Relaxed structures from a DFT study of F on C's site at the C core of the basal 90° Shockley partial in SiC (P63mc)

They can include metastable forms and reference structures, such as a clean host or a free molecule. Learned potentials proposed many of the starting structures, and made any amorphous part.

The defect in the dipole's cell (C447FSi448, net moment 1 μB), relaxed in r2SCAN:
896
Lattice="19.5304 -20.1947 -1.4829 17.7455 20.1947 1.5496 0 0 12.3107" pbc="T T T"
C 7.031 -2.958 -0.076
Si 5.331 -2.251 -0.076
C 19.105 -17.97 -0.016
Si 20.897 -17.344 -0.014
C 20.984 -15.45 0.003
C 15.691 -15.426 -0.003
Si 17.462 -14.804 0.003
Si 22.773 -14.822 0.011
C 17.501 -12.91 0.019
C 22.815 -12.918 0.03
Si 15.736 -12.281 0.018
Si 21.041 -12.285 0.027
C 10.429 -10.415 0.022
C 15.738 -10.4 0.032
C 21.053 -10.39 0.04
Si 13.965 -9.787 0.032
Si 19.274 -9.761 0.039
Si 24.62 -9.741 0.049
C 8.651 -7.944 0.005
C 13.946 -7.907 0.046
Si 10.421 -7.352 0.029
C 10.413 -5.49 0.048
C 31.817 -5.317 0.034
Si 6.943 -4.835 -0.027
Si 28.183 -4.563 0.04
C 33.744 -2.813 0.007
C 28.172 -2.593 0.014
Si 31.972 -2.146 -0.004
Si 26.386 -12.306 0.051
C 26.4 -10.392 0.053
C 19.253 -7.865 0.053
C 24.618 -7.827 0.06
C 29.975 -7.823 0.053
Si 15.702 -7.266 0.052
Si 21.025 -7.229 0.059
Si 26.402 -7.169 0.062
C 15.648 -5.38 0.071
C 20.969 -5.339 0.074
C 26.386 -5.252 0.072
Si 12.146 -4.823 0.075
Si 17.396 -4.73 0.075
Si 22.74 -4.688 0.081
C 12.084 -2.937 0.117
C 17.27 -2.837 0.092
C 22.617 -2.798 0.102
Si 15.474 -2.223 0.097
Si 20.793 -2.185 0.097
Si 26.218 -2.062 0.109
C 15.201 -0.341 0.109
C 20.56 -0.303 0.109
Si 13.334 0.253 0.132
Si 18.76 0.321 0.101
Si 10.335 -2.379 0.169
C 25.812 -0.22 0.232
Si 24.035 0.366 0.152
C 9.78 -0.567 0.565
C 8.25 -0.558 1.182
C 2.912 -0.316 1.447
C 29.642 -0.19 1.376
Si 4.717 0.3 1.421
Si 18.243 -17.335 1.525
C 23.653 -15.465 1.55
C 18.33 -15.442 1.54
Si 14.831 -14.781 1.539
Si 20.108 -14.812 1.545
Si 7.768 -7.349 1.54
C 7.781 -5.488 1.524
C 4.441 -2.875 1.469
C 31.006 -2.758 1.545
Si 7.872 -2.393 1.474
Si 2.712 -2.213 1.471
Si 34.674 -2.185 1.542
Si 29.212 -2.037 1.522
C 34.889 -0.292 1.514
Si 36.685 0.332 1.523
Si 31.417 0.383 1.467
C 4.919 2.191 1.464
C 31.59 2.274 1.518
Si 6.747 2.79 1.481
Si 33.359 2.878 1.529
Si 28.164 3.012 1.535
C 6.809 4.69 1.514
C 28.177 4.867 1.549
Si 29.946 5.444 1.549
C 12.206 9.776 1.549
Si 10.429 10.443 1.544
Si 15.777 10.406 1.549
C 15.803 12.308 1.533
C 21.106 12.288 1.537
Si 17.587 12.932 1.531
Si 22.877 12.893 1.54
Si 12.244 12.978 1.531
C 17.65 14.824 1.514
C 22.919 14.774 1.519
Si 14.102 15.487 1.512
Si 19.439 15.453 1.511
C 19.563 17.351 1.485
Si 17.815 17.996 1.486
C 14.857 -12.896 1.554
C 20.152 -12.913 1.562
C 25.487 -12.938 1.585
Si 13.09 -12.278 1.554
Si 18.383 -12.285 1.561
Si 23.71 -12.288 1.574
C 13.088 -10.408 1.566
C 18.39 -10.396 1.574
C 23.726 -10.385 1.585
Si 11.314 -9.81 1.562
Si 16.616 -9.77 1.574
Si 21.943 -9.751 1.582
Si 27.292 -9.74 1.595
C 11.303 -7.942 1.567
C 16.592 -7.879 1.588
C 21.93 -7.849 1.595
C 27.298 -7.815 1.598
Si 13.059 -7.306 1.584
Si 18.356 -7.245 1.593
Si 23.709 -7.204 1.6
Si 29.081 -7.162 1.59
C 13.024 -5.43 1.605
C 18.297 -5.357 1.609
C 23.667 -5.308 1.615
C 29.096 -5.232 1.58
Si 9.542 -4.917 1.596
Si 14.759 -4.758 1.613
Si 20.057 -4.713 1.615
Si 30.928 -4.655 1.571
Si 25.448 -4.638 1.619
C 14.651 -2.864 1.639
C 19.93 -2.821 1.632
C 25.348 -2.744 1.646
Si 18.124 -2.202 1.629
Si 23.486 -2.15 1.644
C 17.898 -0.318 1.636
Si 16.081 0.304 1.639
Si 21.41 0.338 1.649
C 10.493 2.095 1.649
C 15.922 2.197 1.622
C 21.242 2.231 1.624
C 26.426 2.388 1.621
Si 12.29 2.77 1.629
Si 17.692 2.834 1.617
Si 22.985 2.874 1.624
C 12.229 4.67 1.594
C 17.606 4.723 1.597
C 22.917 4.762 1.599
Si 8.615 5.298 1.567
Si 14.015 5.33 1.592
Si 19.376 5.364 1.595
Si 24.664 5.427 1.589
C 8.634 7.224 1.556
C 13.988 7.236 1.573
C 19.336 7.258 1.577
C 24.641 7.302 1.575
C 29.953 7.318 1.563
Si 12.202 7.865 1.565
Si 17.557 7.878 1.572
Si 22.869 7.894 1.574
Si 28.178 7.917 1.564
C 17.55 9.77 1.555
C 22.859 9.771 1.56
Si 21.091 10.399 1.555
Si 26.399 10.381 1.564
C 9.55 -3.086 1.653
Si 12.872 -2.266 1.663
C 12.546 -0.385 1.735
C 23.198 -0.277 1.68
Si 26.63 0.53 1.809
Si 10.694 0.203 1.914
Si 7.467 0.211 2.8
C 5.607 -0.356 2.916
Si 28.817 0.54 2.884
C 7.006 -2.984 3.017
Si 5.328 -2.252 3
C 32.251 -0.263 3.016
Si 2.063 0.323 2.992
Si 34.04 0.347 3.049
C 7.672 2.112 2.997
C 2.236 2.215 3.007
Si 4.042 2.834 3.007
C 16.904 17.363 3.03
C 19.104 -17.97 3.063
Si 20.896 -17.343 3.065
C 15.69 -15.426 3.075
C 20.983 -15.449 3.082
Si 17.461 -14.804 3.08
Si 22.771 -14.821 3.09
C 17.501 -12.909 3.096
C 22.814 -12.918 3.108
Si 15.736 -12.282 3.096
Si 21.041 -12.284 3.104
Si 26.387 -12.306 3.129
C 10.429 -10.416 3.098
C 15.738 -10.4 3.109
C 21.053 -10.39 3.118
C 26.4 -10.392 3.131
Si 13.965 -9.787 3.107
Si 19.274 -9.761 3.116
Si 24.62 -9.741 3.127
C 8.649 -7.95 3.083
C 13.945 -7.907 3.119
C 19.253 -7.865 3.13
C 24.618 -7.827 3.137
C 29.975 -7.822 3.13
Si 10.423 -7.364 3.108
Si 15.702 -7.266 3.128
Si 21.026 -7.229 3.136
Si 26.402 -7.169 3.14
C 10.417 -5.512 3.126
C 15.65 -5.381 3.145
C 26.386 -5.252 3.15
C 31.817 -5.317 3.112
Si 6.933 -4.856 3.054
Si 12.145 -4.828 3.146
Si 28.182 -4.563 3.118
C 33.744 -2.813 3.086
C 28.172 -2.593 3.091
Si 31.972 -2.146 3.074
C 34.209 2.238 3.067
C 29.008 2.397 3.057
Si 9.53 2.705 3.141
Si 30.764 2.937 3.062
C 9.521 4.632 3.12
C 14.931 4.708 3.136
C 20.271 4.739 3.138
C 25.542 4.83 3.129
C 30.813 4.815 3.084
Si 5.922 5.345 3.051
Si 11.316 5.301 3.125
Si 16.708 5.353 3.133
Si 22.03 5.381 3.134
Si 27.299 5.46 3.096
C 11.308 7.22 3.107
C 16.669 7.251 3.114
C 21.994 7.27 3.116
C 27.293 7.326 3.102
Si 9.529 7.871 3.095
Si 14.884 7.873 3.109
Si 20.219 7.883 3.113
Si 25.519 7.91 3.11
C 9.537 9.791 3.084
C 14.882 9.771 3.092
C 20.208 9.769 3.096
C 25.512 9.776 3.104
Si 13.105 10.418 3.086
Si 18.439 10.403 3.091
Si 23.739 10.386 3.098
C 13.129 12.328 3.072
C 18.461 12.299 3.073
C 23.742 12.263 3.082
Si 14.922 12.945 3.069
Si 20.236 12.919 3.073
C 14.981 14.84 3.053
C 20.294 14.808 3.054
Si 22.073 15.423 3.053
Si 16.782 15.466 3.05
C 20.97 -5.339 3.151
Si 17.399 -4.731 3.151
Si 22.741 -4.688 3.158
C 12.085 -2.941 3.188
C 17.28 -2.838 3.169
C 22.618 -2.798 3.179
Si 10.322 -2.411 3.216
Si 15.491 -2.223 3.174
Si 20.795 -2.185 3.172
Si 26.218 -2.062 3.187
C 15.25 -0.338 3.195
C 20.562 -0.303 3.183
Si 13.431 0.278 3.229
Si 18.764 0.322 3.171
Si 24.034 0.366 3.229
C 13.239 2.169 3.174
C 18.597 2.215 3.158
C 23.859 2.26 3.168
Si 15.017 2.818 3.16
Si 20.353 2.851 3.158
Si 25.569 2.961 3.158
C 25.811 -0.22 3.31
C 9.887 -0.581 3.528
C 8.309 -0.555 4.217
Si 7.892 -2.389 4.531
C 2.937 -0.316 4.52
C 29.641 -0.19 4.453
Si 4.76 0.297 4.483
Si 31.416 0.383 4.545
C 4.935 2.188 4.535
Si 6.769 2.775 4.54
C 18.008 19.891 4.548
Si 18.242 -17.334 4.602
C 23.655 -15.468 4.624
C 18.329 -15.441 4.617
Si 14.831 -14.782 4.616
Si 20.108 -14.811 4.623
C 14.858 -12.897 4.632
C 20.152 -12.912 4.64
Si 13.091 -12.28 4.632
Si 18.383 -12.285 4.638
C 13.089 -10.411 4.643
Si 11.315 -9.815 4.64
C 11.307 -7.951 4.646
Si 7.768 -7.354 4.617
C 7.782 -5.495 4.604
Si 30.928 -4.655 4.648
C 4.443 -2.873 4.55
C 31.006 -2.758 4.623
Si 2.716 -2.212 4.551
Si 34.674 -2.185 4.62
Si 29.212 -2.037 4.6
C 34.889 -0.292 4.594
Si 36.685 0.333 4.604
C 31.589 2.274 4.595
Si 33.358 2.878 4.607
Si 28.163 3.012 4.613
C 6.817 4.681 4.586
C 28.177 4.867 4.626
Si 8.621 5.293 4.641
Si 29.946 5.444 4.626
C 8.635 7.222 4.635
C 29.953 7.317 4.64
Si 12.204 7.867 4.643
Si 28.179 7.915 4.641
C 12.206 9.778 4.628
C 17.551 9.771 4.633
C 22.857 9.768 4.639
Si 10.43 10.444 4.622
Si 15.777 10.408 4.628
Si 21.089 10.396 4.633
Si 26.398 10.377 4.642
C 15.803 12.309 4.611
C 21.102 12.284 4.616
Si 17.586 12.931 4.609
Si 22.872 12.886 4.617
Si 12.244 12.978 4.609
C 17.65 14.824 4.593
C 22.91 14.764 4.599
Si 14.103 15.487 4.59
Si 19.438 15.452 4.59
C 19.561 17.349 4.567
Si 17.814 17.995 4.566
C 25.487 -12.941 4.66
Si 23.711 -12.289 4.651
C 18.391 -10.396 4.652
C 23.726 -10.386 4.662
Si 16.616 -9.771 4.651
Si 21.943 -9.752 4.66
Si 27.292 -9.74 4.672
C 16.593 -7.88 4.664
C 21.93 -7.849 4.673
C 27.298 -7.815 4.676
Si 13.061 -7.311 4.658
Si 18.357 -7.246 4.67
Si 23.709 -7.204 4.678
Si 29.081 -7.162 4.668
C 13.029 -5.435 4.677
C 18.301 -5.358 4.686
C 23.666 -5.308 4.693
C 29.096 -5.231 4.658
Si 9.545 -4.93 4.663
Si 14.764 -4.762 4.686
Si 20.06 -4.714 4.692
Si 25.448 -4.638 4.697
C 9.559 -3.099 4.72
C 14.663 -2.867 4.711
C 19.937 -2.822 4.709
C 25.347 -2.744 4.724
Si 12.887 -2.269 4.722
Si 18.137 -2.203 4.705
Si 23.485 -2.15 4.722
C 17.924 -0.318 4.713
Si 16.126 0.309 4.715
Si 21.408 0.337 4.728
C 10.512 2.086 4.717
C 15.937 2.201 4.701
C 21.24 2.23 4.702
C 26.426 2.388 4.699
Si 12.309 2.776 4.704
Si 17.702 2.838 4.696
Si 22.984 2.874 4.702
C 12.235 4.673 4.671
C 17.612 4.727 4.676
C 22.916 4.762 4.677
Si 14.021 5.334 4.669
Si 19.379 5.365 4.673
Si 24.664 5.427 4.667
C 13.991 7.239 4.651
C 19.338 7.259 4.655
C 24.641 7.302 4.652
Si 17.559 7.88 4.65
Si 22.869 7.893 4.653
C 12.595 -0.38 4.799
C 23.196 -0.277 4.758
Si 10.727 0.19 4.917
Si 26.629 0.53 4.887
Si 7.511 0.213 5.878
C 5.642 -0.355 5.992
Si 28.817 0.54 5.962
C 19.105 -17.969 6.139
Si 20.898 -17.343 6.139
Si 6.94 -4.846 6.129
C 7.028 -2.966 6.092
Si 5.342 -2.247 6.075
C 32.25 -0.263 6.094
Si 2.081 0.323 6.067
Si 34.039 0.347 6.127
C 7.687 2.109 6.069
C 2.242 2.215 6.082
C 34.208 2.239 6.145
C 29.007 2.397 6.135
Si 4.051 2.831 6.079
Si 30.763 2.937 6.139
Si 5.925 5.34 6.124
Si 14.922 12.945 6.148
C 14.981 14.84 6.132
C 20.294 14.809 6.133
Si 22.072 15.424 6.131
Si 16.782 15.465 6.129
C 16.904 17.362 6.11
C 15.69 -15.426 6.153
C 20.984 -15.449 6.158
Si 17.461 -14.804 6.158
Si 22.773 -14.822 6.165
C 17.501 -12.91 6.174
C 22.815 -12.918 6.185
Si 15.737 -12.282 6.173
Si 21.041 -12.285 6.182
Si 26.387 -12.308 6.204
C 10.43 -10.416 6.178
C 15.739 -10.401 6.187
C 21.054 -10.39 6.195
C 26.4 -10.393 6.208
Si 13.966 -9.79 6.184
Si 19.274 -9.761 6.194
Si 24.62 -9.742 6.204
C 8.65 -7.95 6.163
C 13.948 -7.911 6.194
C 19.253 -7.865 6.208
C 24.618 -7.827 6.215
C 29.975 -7.823 6.208
Si 10.426 -7.371 6.183
Si 15.704 -7.269 6.204
Si 21.025 -7.229 6.214
Si 26.402 -7.169 6.217
C 10.423 -5.519 6.197
C 15.656 -5.384 6.219
C 20.97 -5.339 6.229
C 26.386 -5.252 6.227
C 31.817 -5.317 6.19
Si 12.155 -4.84 6.215
Si 17.405 -4.733 6.227
Si 22.741 -4.689 6.236
Si 28.182 -4.563 6.195
C 12.103 -2.952 6.249
C 17.292 -2.841 6.243
C 33.743 -2.813 6.163
C 28.172 -2.593 6.169
Si 15.51 -2.227 6.243
Si 31.972 -2.146 6.152
C 18.597 2.214 6.241
C 23.858 2.26 6.246
Si 9.538 2.693 6.203
Si 15.03 2.823 6.239
Si 20.354 2.85 6.238
Si 25.568 2.961 6.236
C 9.53 4.621 6.197
C 14.935 4.711 6.213
C 20.271 4.738 6.217
C 25.542 4.83 6.207
C 30.812 4.815 6.161
Si 11.32 5.3 6.201
Si 16.711 5.355 6.211
Si 22.03 5.38 6.213
Si 27.299 5.46 6.173
C 11.309 7.219 6.184
C 16.67 7.252 6.192
C 21.994 7.269 6.195
C 27.294 7.326 6.18
Si 9.53 7.872 6.172
Si 14.885 7.874 6.187
Si 20.22 7.883 6.192
Si 25.519 7.909 6.189
C 9.538 9.791 6.161
C 14.883 9.771 6.17
C 20.208 9.768 6.176
C 25.512 9.774 6.182
Si 13.106 10.418 6.165
Si 18.439 10.403 6.17
Si 23.738 10.384 6.176
C 13.129 12.328 6.15
C 18.46 12.299 6.152
C 23.741 12.261 6.161
Si 20.236 12.919 6.151
C 22.618 -2.798 6.258
Si 10.346 -2.428 6.254
Si 20.795 -2.186 6.252
Si 26.217 -2.062 6.265
C 15.294 -0.34 6.26
C 20.563 -0.304 6.266
Si 13.507 0.282 6.272
Si 18.765 0.321 6.258
Si 24.033 0.366 6.307
C 13.255 2.17 6.25
C 25.81 -0.22 6.388
C 9.932 -0.595 6.545
C 8.372 -0.536 7.315
C 29.641 -0.19 7.531
C 4.457 -2.866 7.628
Si 7.91 -2.366 7.609
Si 2.725 -2.21 7.628
C 2.953 -0.315 7.598
Si 4.785 0.298 7.562
Si 31.416 0.383 7.622
C 4.941 2.188 7.609
Si 6.771 2.776 7.613
C 19.565 17.351 7.646
Si 17.817 17.996 7.644
C 18.018 19.892 7.624
Si 18.243 -17.334 7.679
C 23.656 -15.468 7.7
C 18.33 -15.441 7.695
Si 14.831 -14.781 7.694
Si 20.108 -14.811 7.7
C 14.858 -12.896 7.71
C 20.152 -12.913 7.717
C 25.488 -12.942 7.737
Si 13.091 -12.279 7.71
Si 18.383 -12.285 7.716
Si 23.711 -12.29 7.728
C 13.089 -10.409 7.721
C 18.391 -10.396 7.73
C 23.726 -10.386 7.74
Si 11.315 -9.813 7.72
Si 16.616 -9.771 7.729
Si 21.943 -9.752 7.738
Si 27.292 -9.741 7.75
C 11.306 -7.945 7.727
C 16.592 -7.88 7.743
Si 7.767 -7.349 7.696
Si 13.066 -7.319 7.733
Si 18.356 -7.246 7.749
Si 29.081 -7.163 7.746
C 7.783 -5.485 7.684
C 13.04 -5.446 7.746
C 29.095 -5.232 7.736
Si 9.547 -4.947 7.724
Si 30.927 -4.655 7.726
C 31.005 -2.758 7.701
Si 34.674 -2.185 7.697
Si 29.212 -2.037 7.677
C 34.889 -0.292 7.669
Si 10.953 0.211 7.746
Si 36.686 0.333 7.677
C 31.589 2.274 7.673
Si 33.358 2.879 7.685
Si 28.163 3.012 7.69
C 6.818 4.681 7.659
C 12.235 4.669 7.748
C 28.177 4.867 7.704
Si 8.621 5.293 7.713
Si 14.023 5.332 7.748
Si 24.664 5.427 7.745
Si 29.946 5.444 7.704
C 8.635 7.221 7.709
C 13.99 7.237 7.728
C 19.337 7.258 7.734
C 24.642 7.302 7.731
C 29.954 7.318 7.718
Si 12.203 7.865 7.721
Si 17.558 7.879 7.73
Si 22.869 7.893 7.731
Si 28.179 7.915 7.72
C 12.206 9.777 7.706
C 17.551 9.77 7.713
C 22.858 9.769 7.718
Si 10.43 10.443 7.699
Si 15.777 10.407 7.707
Si 21.09 10.398 7.712
Si 26.398 10.377 7.721
C 15.803 12.308 7.69
C 21.104 12.287 7.694
Si 17.587 12.932 7.688
Si 22.874 12.89 7.694
Si 12.244 12.978 7.687
C 17.651 14.824 7.671
C 22.917 14.771 7.676
Si 14.102 15.487 7.668
Si 19.44 15.454 7.668
C 21.93 -7.85 7.751
C 27.298 -7.816 7.754
Si 23.709 -7.205 7.756
C 18.299 -5.358 7.766
C 23.666 -5.309 7.771
Si 14.775 -4.769 7.76
Si 20.059 -4.714 7.772
Si 25.448 -4.638 7.774
C 9.571 -3.107 7.764
C 14.684 -2.874 7.78
C 19.934 -2.822 7.79
C 25.347 -2.744 7.802
Si 12.924 -2.292 7.772
Si 18.131 -2.204 7.789
Si 23.485 -2.15 7.8
C 12.689 -0.393 7.814
C 17.912 -0.319 7.802
C 23.197 -0.277 7.837
Si 16.107 0.304 7.812
Si 21.409 0.337 7.808
C 10.534 2.046 7.802
C 15.929 2.197 7.787
C 21.241 2.23 7.781
C 26.426 2.388 7.776
Si 12.33 2.78 7.788
Si 17.698 2.835 7.778
Si 22.985 2.874 7.781
C 17.609 4.724 7.755
C 22.917 4.762 7.755
Si 19.377 5.364 7.753
Si 26.63 0.53 7.964
Si 7.557 0.235 9.027
Si 28.817 0.54 9.04
F 10.408 -0.805 9.11
C 5.666 -0.349 9.083
Si 2.075 0.324 9.136
C 7.68 2.128 9.144
C 19.106 -17.97 9.216
Si 20.898 -17.344 9.216
C 20.984 -15.45 9.236
C 15.691 -15.426 9.231
Si 17.462 -14.804 9.236
Si 22.773 -14.823 9.242
C 8.653 -7.942 9.239
Si 6.956 -4.818 9.215
C 7.058 -2.92 9.182
C 33.743 -2.812 9.24
C 28.172 -2.593 9.247
Si 5.354 -2.237 9.156
Si 31.972 -2.146 9.229
C 32.251 -0.263 9.171
Si 34.04 0.347 9.204
C 2.242 2.215 9.156
C 34.209 2.239 9.222
C 29.008 2.397 9.213
Si 4.051 2.832 9.153
Si 30.763 2.937 9.217
C 30.813 4.815 9.239
Si 5.926 5.34 9.199
Si 9.53 7.869 9.248
C 9.537 9.789 9.238
C 14.881 9.768 9.249
Si 13.105 10.417 9.243
Si 18.44 10.404 9.248
C 13.129 12.327 9.228
C 18.463 12.301 9.23
C 23.743 12.265 9.238
Si 14.922 12.945 9.225
Si 20.239 12.921 9.229
C 14.981 14.84 9.209
C 20.3 14.812 9.211
Si 22.08 15.43 9.209
Si 16.782 15.466 9.206
C 16.903 17.363 9.186
C 17.501 -12.909 9.252
C 22.815 -12.919 9.262
Si 15.737 -12.282 9.251
Si 21.041 -12.285 9.259
Si 26.387 -12.308 9.282
C 10.429 -10.415 9.256
C 15.738 -10.4 9.265
C 21.054 -10.39 9.273
C 26.4 -10.394 9.285
Si 13.966 -9.788 9.264
Si 19.274 -9.761 9.272
Si 24.62 -9.742 9.282
C 13.946 -7.907 9.277
C 19.252 -7.865 9.286
C 24.618 -7.828 9.293
C 29.975 -7.824 9.286
Si 10.425 -7.359 9.266
Si 15.703 -7.268 9.285
Si 21.025 -7.229 9.292
Si 26.402 -7.169 9.295
C 10.426 -5.492 9.28
C 15.651 -5.383 9.303
C 20.969 -5.339 9.308
C 26.386 -5.252 9.305
C 31.817 -5.317 9.267
Si 12.186 -4.868 9.291
Si 17.399 -4.732 9.308
Si 22.74 -4.689 9.314
Si 28.182 -4.563 9.273
C 12.155 -2.986 9.309
C 17.278 -2.839 9.327
C 22.617 -2.798 9.336
Si 10.415 -2.64 9.279
Si 15.488 -2.228 9.336
Si 20.793 -2.185 9.331
Si 26.217 -2.062 9.343
C 20.561 -0.303 9.345
Si 18.762 0.321 9.339
C 13.226 2.151 9.34
C 18.596 2.213 9.32
C 23.859 2.26 9.324
Si 9.517 2.697 9.283
Si 15.011 2.809 9.325
Si 20.353 2.85 9.317
Si 25.569 2.962 9.314
C 9.526 4.621 9.261
C 14.925 4.7 9.293
C 20.27 4.738 9.295
C 25.543 4.831 9.285
Si 11.315 5.293 9.28
Si 16.704 5.349 9.291
Si 22.029 5.381 9.291
Si 27.299 5.46 9.251
C 11.308 7.215 9.261
C 16.666 7.248 9.27
C 21.994 7.27 9.273
C 27.294 7.326 9.258
Si 14.881 7.869 9.267
Si 20.219 7.884 9.27
Si 25.519 7.91 9.267
C 20.209 9.77 9.254
C 25.512 9.776 9.261
Si 23.739 10.387 9.254
C 15.237 -0.344 9.359
Si 13.402 0.259 9.408
Si 24.034 0.366 9.385
C 25.811 -0.22 9.466
C 8.296 -0.406 10.601
C 29.643 -0.19 10.609
Si 4.748 0.3 10.633
C 4.45 -2.866 10.699
Si 7.926 -2.287 10.717
Si 2.719 -2.211 10.7
C 2.931 -0.315 10.665
C 34.889 -0.292 10.746
Si 31.417 0.383 10.7
C 4.933 2.189 10.687
Si 6.762 2.782 10.702
C 6.815 4.683 10.739
C 17.651 14.825 10.748
Si 14.102 15.487 10.745
Si 19.44 15.454 10.744
C 19.565 17.351 10.719
Si 17.816 17.997 10.719
C 18.014 19.892 10.696
Si 18.244 -17.334 10.757
C 23.655 -15.467 10.779
C 18.33 -15.442 10.772
Si 14.831 -14.781 10.772
Si 20.109 -14.812 10.777
C 14.857 -12.896 10.787
C 20.153 -12.913 10.795
C 25.488 -12.94 10.815
Si 13.09 -12.278 10.788
Si 18.383 -12.285 10.794
Si 23.711 -12.289 10.806
C 13.088 -10.408 10.8
C 18.39 -10.396 10.808
C 23.726 -10.386 10.817
Si 11.314 -9.81 10.797
Si 16.616 -9.77 10.807
Si 21.943 -9.752 10.816
Si 27.292 -9.741 10.827
C 11.304 -7.942 10.805
C 16.591 -7.879 10.822
C 21.93 -7.849 10.829
C 27.298 -7.815 10.831
Si 7.777 -7.337 10.773
Si 13.062 -7.313 10.821
Si 18.356 -7.245 10.827
Si 23.709 -7.204 10.834
Si 29.081 -7.163 10.823
C 7.801 -5.465 10.759
C 13.029 -5.437 10.845
C 18.297 -5.357 10.845
C 23.666 -5.308 10.848
C 29.096 -5.232 10.813
Si 9.557 -4.891 10.825
Si 14.762 -4.761 10.847
Si 20.057 -4.713 10.85
Si 30.928 -4.655 10.804
C 9.609 -2.995 10.848
C 31.006 -2.759 10.778
Si 34.674 -2.185 10.774
Si 29.212 -2.037 10.755
Si 36.686 0.333 10.753
C 31.59 2.274 10.751
Si 33.359 2.879 10.762
Si 28.164 3.012 10.768
C 12.209 4.639 10.827
C 17.606 4.722 10.832
C 22.917 4.762 10.833
C 28.177 4.868 10.782
Si 8.62 5.29 10.791
Si 14.004 5.314 10.827
Si 19.375 5.363 10.83
Si 24.664 5.427 10.823
Si 29.946 5.445 10.782
C 8.635 7.218 10.785
C 13.982 7.226 10.806
C 19.336 7.258 10.811
C 24.641 7.302 10.809
C 29.953 7.319 10.796
Si 12.2 7.863 10.799
Si 17.556 7.877 10.807
Si 22.869 7.895 10.809
Si 28.179 7.916 10.798
C 12.205 9.775 10.783
C 17.551 9.769 10.789
C 22.859 9.772 10.796
Si 10.43 10.442 10.777
Si 15.777 10.406 10.784
Si 21.093 10.401 10.789
Si 26.399 10.381 10.799
C 15.803 12.308 10.767
C 21.109 12.292 10.772
Si 17.587 12.932 10.765
Si 22.881 12.899 10.773
Si 12.244 12.978 10.764
C 22.93 14.785 10.755
Si 25.448 -4.638 10.852
C 14.646 -2.87 10.869
C 19.93 -2.821 10.867
C 25.347 -2.744 10.879
Si 12.86 -2.27 10.889
Si 18.125 -2.203 10.867
Si 23.486 -2.15 10.878
C 12.448 -0.426 10.921
C 17.902 -0.319 10.878
C 23.198 -0.277 10.914
Si 16.088 0.301 10.889
Si 21.409 0.338 10.886
C 10.401 2.047 10.86
C 15.925 2.194 10.863
C 21.241 2.231 10.859
C 26.427 2.388 10.854
Si 12.257 2.721 10.864
Si 17.693 2.833 10.855
Si 22.985 2.874 10.858
Si 26.631 0.53 11.041
Si 10.137 0.184 11.19
Si 7.351 0.236 12.108
Si 28.818 0.54 12.117
C 5.55 -0.352 12.176
C 32.252 -0.263 12.249
Si 2.068 0.323 12.217
C 2.239 2.214 12.235
Si 4.046 2.832 12.235
Si 34.04 0.347 12.281
C 7.633 2.124 12.257
C 34.209 2.239 12.3
C 29.008 2.397 12.29
Si 30.764 2.937 12.295
C 30.813 4.815 12.317
Si 5.924 5.343 12.281
Si 27.299 5.461 12.329
C 11.306 7.214 12.339
C 16.665 7.247 12.347
C 21.994 7.27 12.35
C 27.293 7.327 12.335
Si 9.529 7.869 12.326
Si 14.88 7.868 12.341
Si 20.219 7.884 12.346
Si 25.52 7.911 12.344
C 9.537 9.789 12.316
C 14.881 9.768 12.324
C 20.209 9.77 12.33
C 25.513 9.778 12.338
Si 13.105 10.417 12.319
Si 18.44 10.404 12.324
Si 23.742 10.392 12.331
C 13.129 12.327 12.305
C 18.463 12.3 12.307
C 23.75 12.273 12.315
Si 14.922 12.945 12.302
Si 20.239 12.922 12.306
C 14.981 14.84 12.286
C 20.298 14.812 12.287
Si 22.077 15.431 12.285
Si 16.782 15.466 12.283
C 16.903 17.363 12.262
C 13.207 2.149 12.404
C 18.596 2.214 12.395
C 23.86 2.26 12.401
Si 9.491 2.707 12.391
Si 14.997 2.804 12.392
Si 20.353 2.85 12.393
Si 25.569 2.962 12.391
C 9.513 4.628 12.352
C 14.92 4.697 12.369
C 20.27 4.738 12.371
C 25.543 4.831 12.363
Si 11.311 5.291 12.359
Si 16.701 5.347 12.366
Si 22.029 5.381 12.368
C 18.011 19.891 13.775
